ωB97M-V/C-PCM//B3LYP-D4 run on aqueous cleavage of the Ge-H bond of GeH(GeH3)2-H (a cluster model of germanium) by water (helped by F⁻), reactants plus 3 explicit H2O, etchant conc. 1 M, direct non-adduct route (remark: this method missed its lab check) finished: ΔGRC relative to isolated reactants (T = 25 °C) = 39.0 kJ mol⁻¹, ΔG‡ vs. separated reactants (Ge–O formation, Ge–H cleavage, H transfer, 25 °C) = 157.0 kJ mol⁻¹, free energy of the product complex with respect to the isolated reactants at 25 °C = 36.9 kJ mol⁻¹
r2SCAN-D4/SMD//B3LYP-D4 run on H2SO4-assisted Si(NHSiH3)2F-NHSiH3 + H2O reaction (aqueous Si–N cleavage, silicon nitride cluster model), microsolvated by 3 additional H2O, c(preassociated etchant) = 1 mol/L, associative path (remark: this method missed its lab check) finished: ΔGRC relative to isolated reactants (T = 25 °C) = 24.6 kJ mol⁻¹, Gibbs energy change from the separated reactants to the first intermediate (adduct) at 25 °C = 6.3 kJ mol⁻¹, Gibbs free energy change from the isolated reactants to the second transition state (hydrogen transfer) at 25 °C = 14.0 kJ mol⁻¹, ΔG of the second intermediate vs. separated reactants (adduct, 25 °C) = 13.6 kJ mol⁻¹, G_rel of the 3rd TS (Si-O bond-forming step, T = 25 °C, zero at separated reactants) = 36.0 kJ mol⁻¹, relative Gibbs energy of intermediate 3 (adduct, 25 °C, separated reactants = 0) = -1.8 kJ mol⁻¹
LC-ωPBE-D3(BJ)/SMD//B3LYP-D4 run on SiH(SiH3)2-H + HO2⁻ reaction (aqueous Si-H oxidation, cluster model of Si), no further explicit waters, etchant at 1 mol/L (remark: this method missed its lab check; with so few waters the separated reactants lie too high, so the etchant seems too reactive) finished: ΔGRC relative to isolated reactants (T = 25 °C) = 25.8 kJ mol⁻¹, free energy of the product complex with respect to the isolated reactants at 25 °C = -422.8 kJ mol⁻¹
PBE0-D3(BJ)/SMD//B3LYP-D4 run on Si–O bond cleavage in Si(OH)3-OAs(OH)2 (a cluster model of As-doped oxide) by aqueous H3PO4, 3 additional explicit H₂O, etchant at 1 mol L⁻¹, associative reaction path (remark: this method missed its lab check) finished: ΔGRC relative to isolated reactants (T = 25 °C) = 3.7 kJ mol⁻¹, ΔG‡(TS1) vs. separated reactants (Si–O formation, 25 °C) = 58.1 kJ mol⁻¹, Gibbs energy change from the separated reactants to the first intermediate (adduct) at 25 °C = 48.6 kJ mol⁻¹, ΔG of the second intermediate vs. separated reactants (adduct, 25 °C) = 53.8 kJ mol⁻¹, ΔG‡ for Si-O bond cleavage via TS3 measured from the separated reactants at 25 °C = 61.2 kJ mol⁻¹, free energy of the product complex with respect to the isolated reactants at 25 °C = 1.6 kJ mol⁻¹
ωB97M-V/SMD//B3LYP-D4 run on Si(GeH3)3-H + H2O (aqueous Si-H cleavage, SiGe cluster model), associative route in pure H₂O, 3 explicit waters in addition to the reactants (remark: this method missed its lab check) finished: ΔGRC relative to isolated reactants (T = 25 °C) = 21.4 kJ mol⁻¹, free energy of the adduct intermediate relative to the isolated reactants at 25 °C = 119.1 kJ mol⁻¹, G_rel of TS2 (Si-H scission, 2 H transfers, T = 25 °C, isolated reactants as zero) = 144.3 kJ mol⁻¹, free energy of the product complex with respect to the isolated reactants at 25 °C = -24.5 kJ mol⁻¹
LC-ωPBE-D3(BJ)/SMD//B3LYP-D4 run on Si-Si scission by HF(aq) (Si model cluster: SiH2(OH)-SiH3), 3 additional explicit H₂O, etchant at 1 mol L⁻¹, associative reaction path (remark: this method missed its lab check) finished: ΔGRC relative to isolated reactants (T = 25 °C) = 20.5 kJ mol⁻¹, Gibbs energy change from the separated reactants to the first intermediate (adduct) at 25 °C = 56.4 kJ mol⁻¹, ΔG(separated reactants → TS2) for Si–Si bond cleavage at 25 °C = 99.1 kJ mol⁻¹, relative free energy of the bond-cleaved second intermediate bearing a new group on its center (25 °C, sum of isolated reactants set to zero) = 91.2 kJ mol⁻¹, free energy of the product complex with respect to the isolated reactants at 25 °C = -90.6 kJ mol⁻¹
LC-ωPBE-D3(BJ)/SMD//B3LYP-D4 run on aqueous-phase reaction of the OH⁻ anion with the cyclic silicon nitride cluster Si(OH)2NH(SiH2NH)2 that breaks the Si–N bond of Si(OH)2-NH, 3 additional explicit H₂O, etchant at 1 mol L⁻¹, associative reaction path (remark: this method missed its lab check) finished: ΔGRC relative to isolated reactants (T = 25 °C) = 3.6 kJ mol⁻¹, ΔG‡(TS1) vs. separated reactants (Si–O formation, 25 °C) = 52.4 kJ mol⁻¹, free energy of the adduct intermediate relative to the isolated reactants at 25 °C = 35.4 kJ mol⁻¹, Gibbs free energy ΔG at 25 °C of the second transition state, involving cleavage of the Si–N bond and 2 hydrogen transfers, referenced to infinitely separated reactants = 56.2 kJ mol⁻¹, free energy of the product complex with respect to the isolated reactants at 25 °C = -42.6 kJ mol⁻¹
ωB97M-V/SMD//B3LYP-D4 run on Ge-Si bond breaking by HF(aq) in SiGe modeled as a Ge(SiH3)F2-SiH3 cluster, reactants plus 3 explicit H2O, etchant conc. 1 M, direct non-adduct route (remark: this method missed its lab check) finished: ΔGRC relative to isolated reactants (T = 25 °C) = 16.8 kJ mol⁻¹, ΔG(25 °C) for separated reactants → TS (Ge–Si cleavage with Ge–F formation and 3 H transfers) = 161.0 kJ mol⁻¹, free energy of the product complex with respect to the isolated reactants at 25 °C = -12.9 kJ mol⁻¹